Simulation summary

With PET-OMat-S (machine-learned potential), we obtain for HfTiZr2O8 [I-42m] (+0.75% biaxial strain in the (110) plane) an energy difference ΔE with respect to the unstrained lattice of 0.565 meV atom⁻¹ and an avg. in-plane stress (+ = tension) of 1.007 GPa.
With SevenNet-l3i5 (machine-learned potential), we obtain for PdNi6In5 [Imm2] (+1% biaxial strain in the (001) plane) an energy difference ΔE with respect to the unstrained lattice of 1.575 meV atom⁻¹ and an avg. in-plane stress (+ = tension) of 1.471 GPa.